Within r2SCAN, orthorhombic Sr3Ni2Zn9 (space group Immm, orthorhombic) is found to have a per-atom electron population of the occupied Ni(3d) states of 9.1, a centre of gravity of the occupied Ni 3d states with respect to the Fermi energy of -1.53 eV, a per-atom electron population of the occupied Zn(3d) states of 10 and a centre of gravity of the occupied Zn 3d states with respect to the Fermi energy of -7.41 eV.

Sc3Zn11 (space group Immm) was studied in r2SCAN, where its per-atom electron population of the occupied Sc(3d) states equals 2.3, its centre of gravity of the occupied Sc 3d states with respect to the Fermi energy equals -1.61 eV, its per-atom electron population of the occupied Zn(3d) states equals 10 and its centre of gravity of the occupied Zn 3d states with respect to the Fermi energy equals -7.53 eV.